Sb<sub>3</sub>Se<sub>4</sub> (space group R-3m) | r2SCAN+rVV10 | formation energy: -0.2 eV per atom
Mg(VO)<sub>2</sub>(PO<sub>4</sub>)<sub>2</sub> (space group P2<sub>1</sub>/c) | r2SCAN+U | electron effective mass: 3.20 electron masses
Nb<sub>2</sub>W<sub>5</sub>Mo<sub>5</sub> (space group C2/m) | DFT-r2SCAN | interband ε2 (3 eV): 23 | interband ε2 (5 eV): 25
KCaUBr6 (space group P-31c) | r2SCAN+U | mean Bader basin volume (K): 23.4 Å³ | mean Bader basin volume (Ca): 13.9 Å³ | mean Bader basin volume (U): 23.0 Å³ | mean Bader basin volume (Br): 45.3 Å³
C13H13Cl2CuN3OS (space group P-1) | r2SCAN+rVV10 | electron mass (at 16° from b): 25 m_e
YCu<sub>3</sub>O<sub>2</sub>(SeO<sub>3</sub>)<sub>2</sub>Cl (space group Pmmn) | DFT-HSE06 | computed band gap: 3.4 eV
Tl<sub>2</sub>PbThSe<sub>4</sub> (space group P2/m) | r2SCAN+rVV10 | electrons per atom (filled shells, Tl 6s): 1.9 | band centre from the valence band top (filled shells, Tl 6s): -4.75 eV | electrons per atom (filled shells, Tl 6p): 0.9 | electrons per atom (filled shells, Pb 6s): 1.9 | band centre from the valence band top (filled shells, Pb 6s): -7.19 eV | electrons per atom (filled shells, Pb 6p): 1.6
Ti<sub>3</sub>Zn<sub>3</sub>N (space group Fd-3m) | DFT-r2SCAN | volume: 13 Å³ per atom
PbLu<sub>2</sub>Br<sub>2</sub> (space group R-3m) | r2SCAN+rVV10 shifted to the HSE06 gap | refractive index at 589 nm (across c): 1.37 | refractive index at 589 nm (along c): 3.58
Y3Sb2Se (space group Immm) | r2SCAN+rVV10 | resistivity times mean free path along worst axis: 28.0 ×10⁻¹⁶ Ω m²
Sr<sub>2</sub>Ni<sub>3</sub>ZnGe<sub>4</sub> (space group P-4m2) | DFT-r2SCAN | reflectance (450 nm): 36 % | reflectance (550 nm): 45 % | reflectance (633 nm): 56 % | reflectance (650 nm): 57 %
VWO<sub>4</sub> (space group Pbcn) | r2SCAN+U | resistivity times mean free path along worst axis: 846 ×10⁻¹⁶ Ω m² | spin polarisation of current: 100 %
RbDy<sub>2</sub>CuS<sub>4</sub> (space group Cmcm) | r2SCAN shifted to the HSE06 gap | refractive index at 589 nm (along a): 2.52 | refractive index at 589 nm (along b): 2.43 | refractive index at 589 nm (along c): 2.58
ScCoPtIn (space group F-43m) | DFT-r2SCAN | volume: 17 Å³ per atom
CaPb<sub>2</sub>UO<sub>6</sub> (space group P2<sub>1</sub>/c) | DFT-r2SCAN | electrons per atom (filled shells, Pb 6s): 1.8 | band centre from the valence band top (filled shells, Pb 6s): -5.60 eV | electrons per atom (filled shells, Pb 6p): 0.9 | band centre from the valence band top (filled shells, Pb 6p): -2.92 eV | electrons per atom (filled shells, U 6d): 1.7 | band centre from the valence band top (filled shells, U 6d): -3.69 eV
BaNiCo<sub>2</sub>F<sub>8</sub> (space group P-1) | r2SCAN+U | bulk modulus: 56 GPa